* bare Mo(110), N atom (bonded to C and Mo, and to Mo of the surface; one of 2 alike) of intact adsorbed Mo(NtBu)2(NMe2)2, coverage 0.65 per nm²: r2SCAN ΔSCF on r2SCAN+rVV10 geometries (remark: not checked against measurements; at best metastable, as a reacted form is lower) core-level N 1s binding-energy shift (relative to N bonded to C and Mo in gaseous Mo(NtBu)2(NMe2)2, after adding the adsorbate-free surface's work function) -0.67 eV, initial-state part of the N 1s shift (relative to N bonded to C and Mo in gaseous Mo(NtBu)2(NMe2)2, after adding the adsorbate-free surface's work function) 1.66 eV, final-state (screening) part of the N 1s shift (relative to N bonded to C and Mo in gaseous Mo(NtBu)2(NMe2)2, after adding the adsorbate-free surface's work function) -2.33 eV